Within r²SCAN, Mg2Ti3Pd19Au4 in C2/m, #12 is found to have a B0 of 171 GPa. Ta4S in P4/nmm, #129 was studied in r2SCAN+rVV10, where its B0 equals 110 GPa.